Calculated properties

When electrons in Ba3MoO6 in C2/m is calculated with HSE06 with spin–orbit coupling, the maximum PF/τ at 300 K with a Seebeck coefficient of at least 100 μV/K in magnitude is 10 ×10¹⁰ W/(m K² s).

When electrons as charge carriers in TiHf₂S₆ in C2/m is calculated with HSE06 with spin–orbit coupling, the (PF/τ)_max (300 K) is 23 ×10¹⁰ W/(m K² s), the (PF/τ)_max (600 K) is 48 ×10¹⁰ W/(m K² s) and the (PF/τ)_max (900 K) is 65 ×10¹⁰ W/(m K² s).